Simulation summary

Calculations on Co2GeZn [#123] with r²SCAN yield a DOS near E_F (about ±0.4 eV) of 0.563 states/eV per atom.

With r2SCAN+rVV10, we obtain for CoTeBr [Pmmn] a maximum local spin moment of 0.316 Bohr magnetons.

With r²SCAN, we obtain for the (1 0 0) surface plane of LaNi2Si2 [#129] (6.1 Å thick) an average nearest-neighbour interatomic distance of 2.437 Å, a film thickness measured between the outermost atomic centers of 4.316 Å and a smallest interatomic separation of 2.240 Å.

Calculations on ordered Zr0.5Ti0.5Te3 [#2] with r2SCAN+D3(BJ) yield a density of 6.638 g/cm³, an average nearest-neighbour interatomic distance of 2.837 Å, an a of 7.012 Å, a cell length b of 7.034 Å, a lattice constant c of 10.81 Å and a mean nearest-neighbour (NN) distance of zirconium for a coordination number of 8 of 2.994 Å.